DFT results

Within BEEF-vdW, a neutral vacant copper site (VCu) (site 1 of 3) in Cu5Ge (#12) (36-site supercell) is found to have a DOS near E_F (about ±0.4 eV) of 0.306 states/eV per atom. the IrRh(110) surface (#59) (4.4 Å thick layer) was studied in DFT-LDA (remark: doubtful), where its DOS near E_F (about ±0.2 eV) equals 1.565 states/eV per atom. A thin film exposing the (110) face of Pb3S2I2 (thickness ≈ 12 Å, indices referred to the ordered cell, Sn substituted for the outermost Pb) was studied in hybrid DFT (HSE06), where its ionization potential (IP) equals 6.02 eV. Within optB88-vdW, tungsten-site antimony (SbW) (site 1 of 2) in TaW4N5 (#8) (sublattice concentration 1/12) is found to have a DOS near E_F (about ±0.4 eV) of 0.242 states/eV per atom. Within DFT (r2SCAN), tin-site magnesium (MgSn) in La3Sn4Bi (#140) (sublattice concentration 1/16) is found to have a substitution energy E_sub of 0.23 eV. Within DFT (PBEsol), Re substituting for Ru in NaLa2RuO6 (P21/c) (1 in 4) (remark: not the ground state) is found to have a substitution energy E_sub of -2.50 eV. A free-standing 2D crystal of NbReS4 (#2) (1-layer) was studied in rVV10, where its ionization potential (IP) equals 6.00 eV. Within DFT (r2SCAN), the Sr2MgZnBi4(100) surface (#119) (6.8 Å thick layer) is found to have a surface energy γ of 0.64 J/m^2. Within TASK, CeCuOTe (P4/nmm) is found to have a total magnetic moment per atom of 0.25 Bohr magnetons per atom. Within r2SCAN+D3(BJ), a sheet of Nb2Se (P4/nmm) (3 layers) is found to have a workfunction of 4.01 eV. A neutral Au vacancy in Mg4Rh2AuCu (R-3m) (32-atom cell, from the pure elements) was studied in r2SCAN-L (remark: doubtful: it includes the strain energy of another functional's geometry), where its ΔE_f equals 1.26 eV. Li substituting for Cu in ZrRh2Cu (Fm-3m) (1 in 8) was studied in DFT (PBEsol), where its DOS near E_F (about ±0.4 eV) equals 0.661 states/eV per atom. Within vdW-DF2, Ag2BiAlS4 (Pmn21) is found to have a heat of formation of -0.66 eV per atom. Within hybrid DFT (HSE06), molybdenum-site tantalum (TaMo) in HfMoSi (#157) (sublattice concentration 1/9) is found to have a substitution energy E_sub of -0.06 eV. Within N12, fluorine-site oxygen (OF) in KSnF3 (#148) (with 8.33% oxygen) is found to have a net spin magnetic moment per cell of 1 Bohr magnetons and a largest atomic spin magnetic moment of 0.317 Bohr magnetons. MnRe3Al2 (#38) was studied in DFT (PBEsol) (remark: doubtful: it relaxed to a cell whose proportions differ from the given one's by over 8%), where its average volume per atom equals 13.5 Å3/atom. Within DFT (r2SCAN), a neutral vacant bromine site (VBr) (23-fold site) in Sr7H12Br2 (#174) (63-site supercell) is found to have a computed maximum gap around the Fermi energy of 2.429 eV and a computed gap between the highest occupied and lowest unoccupied levels of 0.794 eV. the SrCu2Se2(11-20) surface (#164) (6.2 Å thick layer) was studied in rev-vdW-DF2, where its EA equals 3.14 eV. Within r2SCAN+D3(BJ), a neutral Se vacancy (site 1 of 9) in Pt5SSe9 (P3m1) (45-atom cell) is found to have an average outward breathing displacement of the defect's nearest neighbours of -0.009 Å and a greatest distance moved by any host atom of 0.141 Å. LaYGeSe (#160) was studied in HSE12s, where its DOS near E_F (about ±0.2 eV) equals 0.147 states/eV per atom. Nickel-site silver (AgNi) (site 1 of 2) in PtNi2Cu3Al6 (#99) (sublattice concentration 1/8) was studied in AM05 (remark: doubtful: it includes the strain energy of another functional's geometry), where its substitution energy E_sub equals 1.60 eV. Within DFT (PBEsol), Y substituting for Ru in hcp Ru (P63/mmc) (1 in 36) is found to have a DOS near E_F (about ±0.4 eV) of 0.849 states/eV per atom. Fe substituting for Ni in SrNi2Zn3 (P6/mmm) (1 in 12) was studied in DFT (r2SCAN), where its unit cell dimension a equals 5.428 Å, its lattice constant c equals 3.874 Å, its average distance from the dopant site to its 6 nearest neighbors equals 2.537 Å and its per-atom volume change ΔV/V_0 equals 0.626 %. the TiNbCN(110) surface (#109) (6.1 Å thick layer) was studied in hybrid DFT (HSE06), where its workfunction equals 3.69 eV.